{"compound": "α-cristobalite SiO2(101) with 4.9 single silanols per nm²", "system": "band of the rock of CH3 bonded to N (mixed with the antisymmetric N-C stretch of CH3 bonded to N; the 2nd highest in wavenumber of 3 such; one mode per cell) at the reacting site before the step O-Hf(C5H5)(NMe2)(OH)* + H2O → O-Hf(C5H5)(OH)2* + HNMe2 (earlier: HfCp(NMe2)3 binds at O-H and loses NMe2 as HNMe2, then H2O replaces the grafted group's NMe2 with OH, releasing HNMe2), 1.6 nm² cell", "method": "PBEsol", "remark": "not checked against measurements", "I_IR per cell (E ⊥ surface) [km/mol]": 1.4}